An O atom (neighbours Ga at 1.95 Å (which has 4 O), In at 2.15 Å (5 O), In at 2.20 Å (5 O), In at 2.31 Å (5 O)) in InGaZnO₄ (amorphous) (undefected host, quenched structure no. 1, broadening width 1 eV, energies corrected to reproduce the experimental peak in ZnO) was studied in LAK with a full core hole on r2SCAN geometries (remark: not checked against measurements; a learned potential made the glass), where its O K-edge absorption cross section at the 1st of 3 peaks equals 1.16 Mb, its σ_abs at O K-edge peak 2 of 3 equals 0.57 Mb and its O K-edge NEXAFS cross section at the 3rd of 3 maxima equals 0.38 Mb.
Within r2SCAN ΔSCF on r2SCAN+rVV10 geometries, a surface W atom (bonded to 10 W, and to N of the adsorbate; 0.2 Å above the adsorbate-free surface's top heavy atom; one of 3 alike) beside intact adsorbed HfCp(NMe2)3 on clean W(110) surface (adsorption density 0.88 nm⁻²) (remark: its lab check passed, but had no case like this) is found to have a BE(W 4f7/2) relative to the Fermi edge with single-line experimental calibration of 31.30 eV, a W 4f7/2 CLS relative to the substrate component of -0.09 eV, a W 4f7/2 initial-state shift vs. the substrate line of 0.08 eV and a core-hole screening contribution to the W 4f7/2 BE shift relative to the substrate signal of -0.17 eV.
interstitial Cl in amorphous In-Ga oxide (In:Ga = 1:5) (at a site where it rests at charge -1 as a chloride ion, with Cl bonded to In at 2.55 Å, Ga at 2.65 Å, Fermi level at the conduction band minimum, against ½Cl2) was studied in DFT (r2SCAN) (remark: a learned potential made the glass; not checked against measurements; one site in one model), where its defect formation energy E^f[X^q] for q = -1 equals -0.46 eV.
Within transition-state theory on r2SCAN+rVV10, the reaction Si-F + H2O → Si-OH + HF of one molecule with one Si-F bond in F-doped silicon oxide (SiOF) with 7 at.% F (amorphous Si₃₆F₈O₆₈ model) (one site selected for low final-state energy, d(Si–F) = 1.58 Å, attacked Si with 1 F and 3 O neighbors, leaving F with 1 Si) (remark: not checked against measurements; the glass is a bond-switching model; may be several orders of magnitude too high; no tunnelling or back reaction) is found to have a log10 of the reaction rate constant k in s⁻¹ at 25 °C, starting from the molecular precursor state beside the bond of -14.0 and a base-10 logarithm of the per-bond reaction rate in s⁻¹ under equilibrium with the gas phase (p = 1 bar, T = 25 °C) of -14.0.
GaN(101̄0) (initially clean) + 9.1 HCl(ads) per nm² (0.99 nm² supercell) was studied in r2SCAN+rVV10 (remark: a rebuilt layer, which a real surface needn't reach), where its avg. Bader partial charge, added Cl on 1 Ga equals -0.58 e and its mean Cl-Ga bond length for added Cl bonded to 1 Ga equals 2.136 Å.
Te-doped Si (Fd-3m, 3.12 at.% substitutional Te, 1.5×10²¹ cm⁻³) (periodic neutral impurities, r2SCAN lattice of the undoped host, spin-orbit coupling neglected) was studied in DFT (r2SCAN) (remark: the same calculation in HSE06 missed its lab check), where its calculated Eg(charged) − Eg(neutral) for the undoped host with as many extra electrons in jellium equals -0.032 eV, its m*_opt (undoped host + jellium, same electron concentration) equals 0.370 m0 and its unscreened ωp of the jellium-compensated pristine host at equal electron concentration equals 3.40 eV.
Within r2SCAN-D4//ωB97X-D3(BJ), the gas-phase electron-impact dissociative ionization InCl₂(NH₂) + e⁻ → Cl⁺ + InCl(NH₂) + 2e⁻ (remark: not checked against measurements) is found to have a 0 K thermochemical threshold energy of 16.79 eV.
Within r2SCAN+rVV10, F2 adsorbed on β-Si3N4(0001) with 6.0 OH and 6.0 NH per nm² (coverage 0.67 per nm², intact) (remark: the surface is metastable, as it has a lower form; at best metastable, as a reacted form is lower in r2SCAN+rVV10) is found to have a closest nonbonded contact between adsorbate F and surface O of 2.42 Å and a largest F-F bond length change upon adsorption of 0.025 Å.
Within ωB97X-D3(BJ), gaseous RuHCl2⁺ (triplet, cation of: dichlorohydridoruthenium) is found to have a d(Ru–H) of 1.535 Å, a r(Ru-Cl) (center to ligand) of 2.093 Å, a Cl–Ru–Cl angle of 114 ° and a ∠Cl–Ru–H of 91 °.
HfO₂ with the monoclinic P21/c structure and dual cation substitution by Y (6.25%) and Ta (6.25%) (polar-phase (001) in-plane lattice, ε∥ = -2%, this phase in its lowest-energy epitaxial orientation, single quasirandom Hf₂₈Y₂Ta₂O₆₄ supercell) was studied in DFT-PBEsol (remark: not checked against measurements), where its average low-frequency dielectric constant at constant strain equals 17.9, its clamped out-of-plane static dielectric constant with the long axis normal to the film and the 2-fold axis in-plane equals 15.2, its mean optical dielectric constant equals 5.02, its smallest eigenvalue of the static εr tensor at zero strain change equals 14.9, its ε2^S (static, ε1^S ≤ ε2^S ≤ ε3^S, principal values) equals 18.8 and its largest principal static relative permittivity ε^S equals 19.9.
Within ωB97M-V//ωB97X-D3(BJ), the reaction CF₃CHFCHF₂(g) + e⁻ → CF₃CHF⁺(g) + CHF₂(g) + 2e⁻ (parent molecule: 1,1,1,2,3,3-hexafluoropropane) is found to have a 0 K thermochemical threshold energy of 13.46 eV.
Within B3LYP-D4/C-PCM, the second transition state in the aqueous cleavage of the Si-N bond of Si(NHSiH3)(OSiH3)(OH)-NHSiH3 (a cluster model of silicon oxynitride) by water (3 further explicit waters, in pure water, associative path; at this point: H transfer) is found to have a Si-N bond distance (bond to the leaving group) of 1.808 Å and an imaginary-mode frequency νi (magnitude) of 425 cm-1.